r2SCAN on HSE06 geometries gives a vacancy of Hf in monoclinic HfO2 (P21/c) (charge -1, spin 1/2, about C1 symmetry, nucleus: O with 1 O at 1.32 Å and 1 Hf at 2.73 Å, part of the defect and with the most spin) (remark: the state is in doubt) a ¹⁷O quadrupole coupling constant of 17.7 MHz and a Voronoi spin population of the atom of 0.619 electrons.
r2SCAN on HSE06 geometries predicts that the (Zr_Si + O_i) complex in quartz (SiO2) (P3221) (charge +2, spin 1, about C1 symmetry, nucleus: O with 2 Si at 1.57 to 1.65 Å, 3.31 Å from the atom with the most spin) has a ¹⁷O quadrupole coupling constant of -4.92 MHz and a Voronoi spin population of the atom of 0.016 electrons.
PBEsol on HSE06 geometries gives interstitial H in HfZrO4 (Pc) (polar orthorhombic phase, Hf and Zr in alternate (001) planes, charge 0, spin 1/2, about C1 symmetry, nucleus: O with 2 Hf at 2.12 to 2.27 Å and 2 Zr at 2.14 to 2.22 Å, 2.22 Å from the atom with the most spin) (remark: this charge is never the stable one; the sign means little, as η is near 1) a ¹⁷O quadrupole coupling constant of -1.12 MHz.
r2SCAN on HSE06 geometries gives Li on Zn's site next to N on O's site in InGaZnO4 (P2/m) (Ga and Zn ordered in rows, charge -1, spin 1/2, on the O site with 2 Ga and 2 Zn at a mean 2.03 Å, about Cs symmetry, nucleus: O with 2 Ga at 1.85 to 2.09 Å, 1 Zn at 1.95 Å and 1 Li at 1.99 Å, 2.78 Å from the atom with the most spin, mean of 2 alike) a ¹⁷O quadrupole coupling constant of -3.06 MHz and a Voronoi spin population of the atom of 0.028 electrons.
r2SCAN on HSE06 geometries predicts that interstitial N in monoclinic ZrO2 (P21/c) (charge 0, spin 1/2, about C1 symmetry, nucleus: O with 1 N at 1.38 Å and 3 Zr at 2.18 to 2.35 Å, 1.38 Å from the atom with the most spin) (remark: this charge is never the stable one) has a ¹⁷O quadrupole coupling constant of -9.53 MHz and a Voronoi spin population of the atom of 0.201 electrons.
HSE06 gives Si on Al's site next to interstitial H in alpha-Al2O3 (R-3c) (charge +1, spin 1/2, about C1 symmetry, nucleus: O with 1 Si at 1.84 Å, 3 Al at 1.91 to 2.01 Å and 1 H at 2.06 Å, 2.06 Å from the atom with the most spin) (remark: this charge is never the stable one; the sign means little, as η is near 1) a ¹⁷O quadrupole coupling constant of 2.97 MHz and a ηQ of 0.92.
PBEsol on HSE06 geometries predicts that the (H_i + H_i) complex in rutile TiO2 (P42/mnm) (charge 0, spin 1, about C1 symmetry, nucleus: O with 3 Ti at 1.87 to 2.03 Å, 5.85 Å from the atom with the most spin) (remark: the sign means little, as η is near 1) has a ¹⁷O quadrupole coupling constant of 1.05 MHz.
r2SCAN on HSE06 geometries gives a F_O center in zircon-type HfSiO4 (charge 0, spin 1/2, about Cs symmetry, nucleus: O with 1 Si at 1.62 Å and 2 Hf at 2.10 to 2.30 Å, 1.62 Å from the atom with the most spin, mean of 2 alike) (remark: this charge is never the stable one; the sign means little, as η is near 1) a ¹⁷O quadrupole coupling constant of 2.73 MHz.
r2SCAN on HSE06 geometries predicts that interstitial O next to interstitial O in β-Si3N4 (P63/m) (charge -1, spin 1/2, about C1 symmetry, nucleus: O with 2 Si at 1.59 to 1.79 Å, part of the defect, 2.64 Å from the atom with the most spin) has a ¹⁷O quadrupole coupling constant of 4.36 MHz and a Voronoi spin population of the atom of -0.005 electrons.
r2SCAN on HSE06 geometries gives the (Al_Ga + O_i) complex in beta-Ga2O3 (C2/m) (charge +1, spin 1/2, on the Ga site with 6 O at a mean 2.00 Å, about C1 symmetry, nucleus: O with 3 Ga at 1.79 to 1.92 Å, 3.55 Å from the atom with the most spin) a ¹⁷O quadrupole coupling constant of 6.57 MHz and a Voronoi spin population of the atom of 0.018 electrons.
r2SCAN on HSE06 geometries predicts that a V_In center in bixbyite In2O3 (charge +1, spin 1, on the In site with 6 O at a mean 2.19 Å, about C1 symmetry, nucleus: O with 1 O at 1.31 Å and 1 In at 2.47 Å, 3.66 Å from the atom with the most spin, mean of 2 alike) (remark: a lower, rearranged state exists; the state is in doubt; the sign means little, as η is near 1) has a ¹⁷O quadrupole coupling constant of -14.1 MHz.
r2SCAN on HSE06 geometries predicts that a Sn_Zn center in wurtzite ZnO (P63mc) (charge +1, spin 1/2, about C3v symmetry, nucleus: O with 4 Zn at 1.97 to 2.02 Å, 3.17 Å from the atom with the most spin) (remark: probably depends on the cell's size) has a ¹⁷O quadrupole coupling constant of 0.22 MHz and a Voronoi spin population of the atom of 0.015 electrons.
r2SCAN on HSE06 geometries gives the (H_i + O_i) complex in 4H-SiC (P63mc) (4H polytype, charge 0, spin 1/2, about C1 symmetry, nucleus: O with 1 C at 1.41 Å and 2 Si at 1.73 to 1.87 Å, part of the defect, 1.87 Å from the atom with the most spin) (remark: this charge is never the stable one) a ¹⁷O quadrupole coupling constant of 9.53 MHz and a Voronoi spin population of the atom of 0.011 electrons.